Formula	Space group	Case	Functional	Calculated band gap [eV]
RbKMg2BiSb	Imm2	-	mBEEF	1.24
orthorhombic ordered Zr₀.₅Ti₀.₅GeO₄ (100) surface	Cmm2	9.6 Å thin film	HSE	2.80